Relaxed structures from a DFT study of MoF5 adsorbed on Si-terminated Mo3Si(110) precovered with 14.8 F per nm²

They can include metastable forms and reference structures, such as a clean host or a free molecule. Learned potentials proposed many of the starting structures, and made any amorphous part.

A slab (F25Mo49Si24, net moment 1.4 μB), relaxed in rev-vdW-DF2 with the first 32 atoms held:
98
Lattice="11.9807 0 0 -3.9936 11.2955 0 0 0 25" pbc="T T F"
Si 5.99 0 6
Si 9.984 1.412 6
Si 1.997 2.824 6
Si 5.99 4.236 6
Si -1.997 5.648 6
Si 1.997 7.06 6
Si 5.99 8.472 6
Si -1.997 9.884 6
Mo 0.499 0.706 6.865
Mo 3.494 0.706 6.865
Mo -0.499 3.53 6.865
Mo 8.486 3.53 6.865
Mo 4.493 6.354 6.865
Mo 7.488 6.354 6.865
Mo 0.499 9.178 6.865
Mo 3.494 9.178 6.865
Mo 7.987 0.706 7.729
Mo 5.99 2.118 7.729
Mo 3.994 3.53 7.729
Mo 1.997 4.942 7.729
Mo 0 6.354 7.729
Mo -1.997 7.766 7.729
Mo 7.987 9.178 7.729
Mo 5.99 10.589 7.729
Mo 1.498 2.118 8.594
Mo 10.483 2.118 8.594
Mo 6.489 4.942 8.594
Mo 9.485 4.942 8.594
Mo 2.496 7.766 8.594
Mo 5.491 7.766 8.594
Mo -1.498 10.589 8.594
Mo 1.498 10.589 8.594
Si 11.969 0 9.413
Si 4.004 1.436 9.422
Si 7.956 2.846 9.447
Si 0.032 4.255 9.414
Si 3.999 5.631 9.439
Si 8.01 7.078 9.404
Si 0.004 8.47 9.424
Si 4.005 9.903 9.4
Mo 6.527 0.761 10.295
Mo 9.451 0.668 10.376
Mo 5.43 3.452 10.446
Mo 2.544 3.616 10.412
Mo 1.475 6.31 10.406
Mo -1.446 6.43 10.385
Mo -2.523 9.143 10.392
Mo 6.563 9.251 10.368
Mo 1.984 0.717 11.025
Mo 9.994 3.562 11.025
Mo -0.021 2.119 11.121
Mo 8.058 4.979 11.141
Mo 6.013 6.407 11.055
Mo 4.051 7.806 11.098
Mo 2.003 9.176 11.12
Mo -0.009 10.615 11.146
Mo 7.605 2.088 11.994
Mo 0.34 4.804 11.978
Mo 3.598 5.16 12.02
Mo 8.295 7.659 11.964
Mo -0.344 7.91 11.975
Mo 4.356 10.47 11.957
Mo 7.641 10.714 11.998
Mo 4.297 1.915 12.151
Si 6.153 4.287 12.693
Si 2.019 11.256 12.775
Si 1.838 2.608 12.881
Si 5.568 8.279 13.158
Si 10.653 1.889 13.309
Si 9.279 5.285 13.331
Si 2.319 7.733 13.268
Si -1.241 10.305 13.319
F 7.198 8.797 13.563
F 9.015 1.761 13.71
F 1.42 4.123 13.716
F -1.046 5.441 13.669
F -2.854 10.502 13.708
F 6.833 3.201 13.799
F 5.051 4.818 13.841
F 2.892 6.218 13.791
F 0.756 7.269 13.783
F -1.294 8.667 13.8
F 10.931 0.331 13.904
F 8.907 6.843 13.923
F 5.018 9.767 13.899
F 4.426 2.166 14.225
F 1.751 1.838 14.319
F 2.035 11.184 14.396
F 5.421 7.372 14.473
F -0.871 2.746 14.58
F 2.714 8.545 14.588
F 8.885 4.488 14.658
F -0.587 10.852 14.66
F 3.271 4.06 15.737
Mo 4.311 2.647 16.268
F 6.139 2.652 16.279
F 3.47 1.089 16.704
F 4.248 3.207 18.046

A slab (F25Mo49Si24, net moment 1.3 μB), relaxed in rev-vdW-DF2 with the first 32 atoms held:
98
Lattice="11.9807 0 0 -3.9936 11.2955 0 0 0 25" pbc="T T F"
Si 5.99 0 6
Si 9.984 1.412 6
Si 1.997 2.824 6
Si 5.99 4.236 6
Si -1.997 5.648 6
Si 1.997 7.06 6
Si 5.99 8.472 6
Si -1.997 9.884 6
Mo 0.499 0.706 6.865
Mo 3.494 0.706 6.865
Mo -0.499 3.53 6.865
Mo 8.486 3.53 6.865
Mo 4.493 6.354 6.865
Mo 7.488 6.354 6.865
Mo 0.499 9.178 6.865
Mo 3.494 9.178 6.865
Mo 7.987 0.706 7.729
Mo 5.99 2.118 7.729
Mo 3.994 3.53 7.729
Mo 1.997 4.942 7.729
Mo 0 6.354 7.729
Mo -1.997 7.766 7.729
Mo 7.987 9.178 7.729
Mo 5.99 10.589 7.729
Mo 1.498 2.118 8.594
Mo 10.483 2.118 8.594
Mo 6.489 4.942 8.594
Mo 9.485 4.942 8.594
Mo 2.496 7.766 8.594
Mo 5.491 7.766 8.594
Mo -1.498 10.589 8.594
Mo 1.498 10.589 8.594
Si 4.018 1.438 9.391
Si 7.973 2.792 9.39
Si -0.005 4.254 9.414
Si 3.968 5.624 9.393
Si -0.013 8.467 9.432
Si 4.007 9.898 9.416
Si 7.955 11.281 9.444
Si 7.979 7.097 9.459
Mo 9.454 0.589 10.411
Mo 6.544 0.757 10.394
Mo 5.436 3.458 10.373
Mo 2.516 3.591 10.393
Mo 1.431 6.295 10.393
Mo -1.467 6.391 10.397
Mo -2.496 9.128 10.404
Mo 6.585 9.243 10.433
Mo 1.995 0.717 10.984
Mo 9.952 3.442 11.029
Mo 4.046 7.746 11.003
Mo 0.046 2.142 11.116
Mo 8.024 4.917 11.051
Mo 5.983 6.235 11.124
Mo 2.02 9.101 11.112
Mo 0.069 10.621 11.076
Mo 7.557 2.376 11.947
Mo 3.55 5.159 11.947
Mo 4.318 1.961 11.953
Mo 0.279 4.83 11.979
Mo -0.453 7.922 11.985
Mo 4.389 10.349 11.982
Mo 8.33 7.638 12.157
Mo 7.756 10.704 12.17
Si -1.622 10.423 12.895
Si 5.96 8.174 12.961
Si 1.47 10.901 13.214
Si 10.044 2.229 13.278
Si 1.329 2.476 13.309
Si 2.167 7.835 13.32
Si 5.998 4.986 13.386
F 10.489 0.658 13.611
F 2.984 2.545 13.643
F 6.415 3.349 13.573
Si 9.335 5.959 13.641
F 2.555 6.212 13.603
F -1.001 5.603 13.726
F 3.108 11.028 13.669
F 5.158 1.176 13.822
F -1.479 8.91 13.793
F 5.427 9.651 13.753
F 8.469 1.905 13.869
F 1.105 4.074 13.878
F 4.423 4.652 13.91
F 0.609 7.55 13.918
F 8.756 4.484 13.958
F 5.097 7.313 14.064
F 8.008 10.271 14.267
F -1.427 11.215 14.289
F 0.958 10.139 14.529
F 0.868 1.719 14.631
F 10.613 2.939 14.594
F 2.864 8.428 14.624
Mo 8.469 8.392 14.705
F 6.606 5.46 14.785
F 9.272 6.464 15.272
F 6.94 8.079 15.706
F -2.337 8.886 16.083

A slab (F25Mo49Si24, net moment 1.4 μB), relaxed in rev-vdW-DF2 with the first 32 atoms held:
98
Lattice="11.9807 0 0 -3.9936 11.2955 0 0 0 25" pbc="T T F"
Si 5.99 0 6
Si 9.984 1.412 6
Si 1.997 2.824 6
Si 5.99 4.236 6
Si -1.997 5.648 6
Si 1.997 7.06 6
Si 5.99 8.472 6
Si -1.997 9.884 6
Mo 0.499 0.706 6.865
Mo 3.494 0.706 6.865
Mo -0.499 3.53 6.865
Mo 8.486 3.53 6.865
Mo 4.493 6.354 6.865
Mo 7.488 6.354 6.865
Mo 0.499 9.178 6.865
Mo 3.494 9.178 6.865
Mo 7.987 0.706 7.729
Mo 5.99 2.118 7.729
Mo 3.994 3.53 7.729
Mo 1.997 4.942 7.729
Mo 0 6.354 7.729
Mo -1.997 7.766 7.729
Mo 7.987 9.178 7.729
Mo 5.99 10.589 7.729
Mo 1.498 2.118 8.594
Mo 10.483 2.118 8.594
Mo 6.489 4.942 8.594
Mo 9.485 4.942 8.594
Mo 2.496 7.766 8.594
Mo 5.491 7.766 8.594
Mo -1.498 10.589 8.594
Mo 1.498 10.589 8.594
Si 4.007 1.434 9.421
Si 7.961 2.817 9.415
Si 0.025 4.25 9.421
Si 3.994 5.635 9.431
Si 0.004 8.465 9.441
Si 3.979 9.903 9.42
Si 7.964 11.284 9.383
Si 8.001 7.041 9.461
Mo -2.522 9.129 10.273
Mo 9.419 0.648 10.357
Mo 6.509 0.759 10.408
Mo 5.465 3.502 10.397
Mo 2.534 3.588 10.365
Mo 1.453 6.263 10.445
Mo -1.46 6.409 10.362
Mo 6.542 9.222 10.387
Mo 9.966 3.518 11.037
Mo 4.006 7.77 11.021
Mo 2.002 0.697 11.057
Mo -0.051 2.093 11.095
Mo 5.994 6.452 11.137
Mo 1.992 9.097 11.111
Mo 7.969 4.962 11.198
Mo 0.039 10.575 11.166
Mo 7.69 10.707 11.934
Mo 4.322 2.032 11.977
Mo 7.684 2.231 11.973
Mo 3.602 4.988 12.012
Mo 8.551 7.779 12.035
Mo 4.376 10.508 11.972
Mo 0.338 4.706 12.087
Mo -0.564 7.863 12.077
Si -1.939 10.033 12.783
Si 1.757 2.498 12.873
Si 9.894 5.353 12.896
Si 10.594 1.561 13.216
Si 2.232 7.781 13.288
Si 5.838 7.85 13.31
Si 1.244 10.959 13.347
Si 6.835 4.639 13.403
F 8.949 1.13 13.538
F 3.167 3.32 13.597
F 5.195 4.607 13.714
F 2.794 6.235 13.674
F -2.001 7.009 13.662
F 5.299 9.426 13.676
F 2.891 11.029 13.693
F 11.124 0.076 13.936
F 4.983 1.275 13.909
F 7.096 3.033 13.945
F 0.679 7.528 13.911
F 7.386 8.148 13.926
F 0.594 4.772 14.197
F 1.393 1.926 14.343
F 9.76 4.749 14.391
F -1.932 10.187 14.396
F 10.748 2.449 14.523
F 5.204 7.155 14.6
F 2.85 8.503 14.576
F 7.283 5.423 14.721
F 0.754 10.221 14.675
F 2.465 5.187 16.094
F -0.515 6.398 16.06
Mo 0.649 5.008 16.288
F 0.115 3.288 16.566
F 0.741 5.329 18.123

A slab (F25Mo49Si24, net moment 1.1 μB), relaxed in rev-vdW-DF2 with the first 32 atoms held:
98
Lattice="11.9807 0 0 -3.9936 11.2955 0 0 0 25" pbc="T T F"
Si 5.99 0 6
Si 9.984 1.412 6
Si 1.997 2.824 6
Si 5.99 4.236 6
Si -1.997 5.648 6
Si 1.997 7.06 6
Si 5.99 8.472 6
Si -1.997 9.884 6
Mo 0.499 0.706 6.865
Mo 3.494 0.706 6.865
Mo -0.499 3.53 6.865
Mo 8.486 3.53 6.865
Mo 4.493 6.354 6.865
Mo 7.488 6.354 6.865
Mo 0.499 9.178 6.865
Mo 3.494 9.178 6.865
Mo 7.987 0.706 7.729
Mo 5.99 2.118 7.729
Mo 3.994 3.53 7.729
Mo 1.997 4.942 7.729
Mo 0 6.354 7.729
Mo -1.997 7.766 7.729
Mo 7.987 9.178 7.729
Mo 5.99 10.589 7.729
Mo 1.498 2.118 8.594
Mo 10.483 2.118 8.594
Mo 6.489 4.942 8.594
Mo 9.485 4.942 8.594
Mo 2.496 7.766 8.594
Mo 5.491 7.766 8.594
Mo -1.498 10.589 8.594
Mo 1.498 10.589 8.594
Si 3.995 1.415 9.431
Si 7.968 2.818 9.4
Si 0.003 4.275 9.425
Si 3.981 5.628 9.4
Si -0.034 8.441 9.421
Si 4.014 9.896 9.383
Si 7.979 11.272 9.44
Si 7.968 7.055 9.46
Mo -2.552 9.126 10.272
Mo 9.42 0.602 10.395
Mo 6.517 0.765 10.389
Mo 5.438 3.471 10.38
Mo 2.526 3.574 10.393
Mo 1.469 6.297 10.378
Mo 6.557 9.249 10.409
Mo -1.446 6.37 10.455
Mo -0.021 2.117 11.01
Mo 9.969 3.419 11.045
Mo 4.032 7.768 10.998
Mo 2.026 9.133 10.996
Mo 8.056 4.952 11.107
Mo 6.014 6.258 11.15
Mo 0.056 10.583 11.116
Mo 1.969 0.74 11.155
Mo 7.502 2.366 11.93
Mo 3.495 5.162 11.941
Mo 4.337 10.322 11.936
Mo 4.369 1.958 11.989
Mo 0.372 4.829 12.001
Mo -0.316 7.908 12.073
Mo 8.418 7.824 12.17
Mo 7.602 10.718 12.158
Si -1.934 9.946 12.607
Si 5.97 8.152 12.936
Si 1.742 1.992 13.334
Si 9.943 2.295 13.329
Si 1.41 10.825 13.25
F 8.75 4.791 13.4
Si 6.004 5.071 13.441
F 6.305 3.377 13.522
F 10.438 0.718 13.567
F 2.128 5.732 13.62
F 0.963 3.436 13.698
Si 9.711 6.214 13.653
Si 1.568 7.361 13.718
F 5.379 9.629 13.702
F 3.064 10.876 13.654
F 3.24 2.594 13.828
F -0.906 5.219 13.806
F 2.985 8.128 13.808
F 5.178 1.064 13.909
F 8.365 1.933 13.889
F 4.414 4.848 13.943
F -1.032 7.53 14.046
F 5.293 7.311 14.172
F -1.726 9.997 14.277
F 0.953 9.961 14.532
F 7.747 10.334 14.454
F 1.328 1.216 14.669
F 10.484 2.895 14.704
F 6.706 5.366 14.838
Mo 8.548 8.631 14.8
F 9.233 6.359 15.224
F 1.158 7.269 15.255
F 7.062 8.053 15.728
F -2.284 8.61 16.254

A slab (F25Mo49Si24, net moment 1.4 μB), relaxed in rev-vdW-DF2 with the first 32 atoms held:
98
Lattice="11.9807 0 0 -3.9936 11.2955 0 0 0 25" pbc="T T F"
Si 5.99 0 6
Si 9.984 1.412 6
Si 1.997 2.824 6
Si 5.99 4.236 6
Si -1.997 5.648 6
Si 1.997 7.06 6
Si 5.99 8.472 6
Si -1.997 9.884 6
Mo 0.499 0.706 6.865
Mo 3.494 0.706 6.865
Mo -0.499 3.53 6.865
Mo 8.486 3.53 6.865
Mo 4.493 6.354 6.865
Mo 7.488 6.354 6.865
Mo 0.499 9.178 6.865
Mo 3.494 9.178 6.865
Mo 7.987 0.706 7.729
Mo 5.99 2.118 7.729
Mo 3.994 3.53 7.729
Mo 1.997 4.942 7.729
Mo 0 6.354 7.729
Mo -1.997 7.766 7.729
Mo 7.987 9.178 7.729
Mo 5.99 10.589 7.729
Mo 1.498 2.118 8.594
Mo 10.483 2.118 8.594
Mo 6.489 4.942 8.594
Mo 9.485 4.942 8.594
Mo 2.496 7.766 8.594
Mo 5.491 7.766 8.594
Mo -1.498 10.589 8.594
Mo 1.498 10.589 8.594
Si 4.014 1.441 9.418
Si 7.989 2.817 9.446
Si 0.013 4.27 9.408
Si 3.988 5.649 9.435
Si 8.003 7.06 9.422
Si 0.001 8.44 9.404
Si 3.981 9.909 9.45
Si 7.968 11.274 9.383
Mo 9.451 0.658 10.354
Mo 6.534 0.779 10.369
Mo 2.555 3.589 10.353
Mo 1.483 6.318 10.4
Mo -1.454 6.389 10.399
Mo -2.528 9.098 10.35
Mo 6.517 9.243 10.402
Mo 5.443 3.47 10.454
Mo 0.046 2.156 11.034
Mo 5.996 6.372 11.04
Mo -0.02 10.549 11.038
Mo 1.998 0.655 11.051
Mo 7.923 4.926 11.101
Mo 4.093 7.816 11.128
Mo 9.967 3.57 11.162
Mo 2.029 9.147 11.168
Mo 7.602 10.805 11.942
Mo 0.478 4.746 11.975
Mo 3.521 5.055 12.011
Mo 8.47 7.645 11.988
Mo -0.45 7.972 11.966
Mo 4.299 1.918 12.079
Mo 7.635 2.12 12.079
Mo 4.388 10.629 12.092
Si 1.744 11.139 12.731
Si 10.308 1.585 12.758
Si 1.823 2.48 12.862
Si -1.934 10.435 13.146
Si 6.556 4.71 13.272
Si 9.898 4.804 13.348
Si 5.507 8.123 13.288
Si 2.105 7.964 13.379
F -1.921 8.736 13.537
F 1.967 4.116 13.577
F 8.063 0.764 13.657
F 4.919 4.703 13.715
F 2.657 6.426 13.712
F 9.403 6.372 13.696
F 7.161 8.169 13.704
F 6.849 3.158 13.868
F -0.486 5.111 13.907
F 0.508 7.645 13.921
F 5.244 9.675 13.919
F -3.463 10.558 13.94
F 4.316 2.148 14.189
F 1.503 1.907 14.346
F 1.758 11.132 14.342
F 10.428 1.628 14.361
F -1.006 10.825 14.386
F 7.053 5.518 14.563
F 5.029 7.301 14.574
F 9.361 4.084 14.668
F 2.642 8.688 14.696
F 3.443 3.996 15.933
F 6.13 2.255 16.225
Mo 4.31 2.416 16.268
F 3.321 0.906 16.526
F 4.331 2.76 18.101

A slab (F25Mo49Si24, net moment 1 μB), relaxed in rev-vdW-DF2 with the first 32 atoms held:
98
Lattice="11.9807 0 0 -3.9936 11.2955 0 0 0 25" pbc="T T F"
Si 5.99 0 6
Si 9.984 1.412 6
Si 1.997 2.824 6
Si 5.99 4.236 6
Si -1.997 5.648 6
Si 1.997 7.06 6
Si 5.99 8.472 6
Si -1.997 9.884 6
Mo 0.499 0.706 6.865
Mo 3.494 0.706 6.865
Mo -0.499 3.53 6.865
Mo 8.486 3.53 6.865
Mo 4.493 6.354 6.865
Mo 7.488 6.354 6.865
Mo 0.499 9.178 6.865
Mo 3.494 9.178 6.865
Mo 7.987 0.706 7.729
Mo 5.99 2.118 7.729
Mo 3.994 3.53 7.729
Mo 1.997 4.942 7.729
Mo 0 6.354 7.729
Mo -1.997 7.766 7.729
Mo 7.987 9.178 7.729
Mo 5.99 10.589 7.729
Mo 1.498 2.118 8.594
Mo 10.483 2.118 8.594
Mo 6.489 4.942 8.594
Mo 9.485 4.942 8.594
Mo 2.496 7.766 8.594
Mo 5.491 7.766 8.594
Mo -1.498 10.589 8.594
Mo 1.498 10.589 8.594
Si 4.006 1.42 9.422
Si 7.967 2.796 9.41
Si 0.024 4.24 9.409
Si 3.991 5.627 9.414
Si 0.014 8.459 9.433
Si 4.004 9.894 9.426
Si 7.966 11.291 9.414
Si 7.955 7.07 9.456
Mo -1.457 6.401 10.349
Mo -2.51 9.128 10.27
Mo 9.404 0.648 10.415
Mo 6.525 0.757 10.402
Mo 5.449 3.467 10.4
Mo 2.528 3.579 10.393
Mo 1.458 6.281 10.388
Mo 6.54 9.248 10.407
Mo 3.998 7.75 11.039
Mo 1.978 0.712 11.113
Mo -0.044 2.121 11.067
Mo 9.973 3.553 11.055
Mo 8.001 4.93 11.052
Mo 2.007 9.156 11.14
Mo -0.004 10.583 11.112
Mo 5.986 6.297 11.198
Mo 4.4 1.898 11.978
Mo 7.575 2.33 11.983
Mo 0.379 4.769 11.978
Mo 3.53 5.154 11.96
Mo 8.611 7.699 12.025
Mo -0.505 7.921 11.993
Mo 4.358 10.412 12.011
Mo 7.645 10.771 11.986
Si 6.134 8.306 12.749
Si -1.998 9.892 12.827
Si 9.798 5.589 12.934
Si 10.359 1.853 13.184
Si 1.667 10.874 13.181
Si 1.756 2.055 13.266
Si 2.112 7.738 13.261
Si 6.063 5.086 13.425
F 2.319 6.068 13.611
F 5.63 1.26 13.665
F 6.764 3.59 13.723
F 1.36 3.658 13.665
F 10.715 0.297 13.836
F 8.741 1.745 13.75
F 4.477 4.591 13.85
F -0.638 5.441 13.759
F 5.275 9.307 13.796
F 3.276 10.877 13.814
F 3.338 2.272 13.882
F 0.552 7.715 13.937
F 7.315 8.016 13.935
F 9.017 5.18 14.299
F 10.854 2.734 14.431
F -1.809 10.115 14.421
F 2.938 8.226 14.545
F 0.961 10.342 14.517
F 1.188 1.359 14.596
F 6.367 5.803 14.815
F 5.16 2.896 16.249
F 2.722 3.843 16.33
F 3.669 0.757 16.549
Mo 3.572 2.46 17.17
F 1.988 2.056 18.093
F 4.396 2.858 18.751

A slab (F20Mo48Si24), relaxed in rev-vdW-DF2 with the first 32 atoms held:
92
Lattice="11.9807 0 0 -3.9936 11.2955 0 0 0 25" pbc="T T F"
Si 5.99 0 6
Si 9.984 1.412 6
Si 1.997 2.824 6
Si 5.99 4.236 6
Si -1.997 5.648 6
Si 1.997 7.06 6
Si 5.99 8.472 6
Si -1.997 9.884 6
Mo 0.499 0.706 6.865
Mo 3.494 0.706 6.865
Mo -0.499 3.53 6.865
Mo 8.486 3.53 6.865
Mo 4.493 6.354 6.865
Mo 7.488 6.354 6.865
Mo 0.499 9.178 6.865
Mo 3.494 9.178 6.865
Mo 7.987 0.706 7.729
Mo 5.99 2.118 7.729
Mo 3.994 3.53 7.729
Mo 1.997 4.942 7.729
Mo 0 6.354 7.729
Mo -1.997 7.766 7.729
Mo 7.987 9.178 7.729
Mo 5.99 10.589 7.729
Mo 1.498 2.118 8.594
Mo 10.483 2.118 8.594
Mo 6.489 4.942 8.594
Mo 9.485 4.942 8.594
Mo 2.496 7.766 8.594
Mo 5.491 7.766 8.594
Mo -1.498 10.589 8.594
Mo 1.498 10.589 8.594
Si 4.005 1.412 9.43
Si 7.977 2.838 9.434
Si 0.014 4.252 9.423
Si 3.981 5.658 9.44
Si 8.008 7.071 9.416
Si -0.015 8.465 9.41
Si 4.014 9.889 9.399
Si 7.979 11.29 9.424
Mo 6.546 0.771 10.29
Mo 9.449 0.676 10.384
Mo 5.455 3.483 10.352
Mo 2.537 3.589 10.364
Mo 1.448 6.306 10.381
Mo -1.458 6.423 10.391
Mo -2.538 9.136 10.404
Mo 6.547 9.24 10.38
Mo 9.988 3.545 11.03
Mo 1.986 0.739 11.051
Mo -0.011 2.132 11.124
Mo 6.001 6.381 11.069
Mo 1.984 9.191 11.057
Mo 8.014 4.941 11.167
Mo 4.011 7.789 11.167
Mo -0.033 10.608 11.153
Mo 4.319 10.484 11.941
Mo 4.447 2.055 12.041
Mo 7.521 2.162 11.986
Mo 0.364 4.846 11.992
Mo 3.661 5.016 11.996
Mo 8.267 7.65 11.976
Mo -0.301 7.891 11.959
Mo 7.647 10.693 11.998
Si 1.965 11.196 12.727
Si 2.016 2.67 12.9
Si 6.016 4.462 12.913
Si 2.557 7.388 13.234
Si 5.466 8.327 13.218
Si 10.625 1.887 13.313
Si 9.218 5.26 13.352
Si -1.169 10.282 13.387
F 0.927 6.903 13.568
F 7.119 8.776 13.57
F 8.976 1.812 13.706
F 6.059 2.811 13.662
F 1.379 4.08 13.745
F -1.103 5.37 13.671
F -2.812 10.35 13.71
F 10.916 0.322 13.887
F 8.909 6.835 13.936
F -1.038 8.64 13.877
F 4.95 9.851 13.906
F 3.132 5.964 13.96
F 1.979 1.834 14.294
F 1.971 11.256 14.345
F 6.235 5.102 14.377
F 2.626 8.386 14.489
F -0.856 2.701 14.594
F 8.826 4.415 14.649
F 5.29 7.498 14.571
F -0.614 10.919 14.734
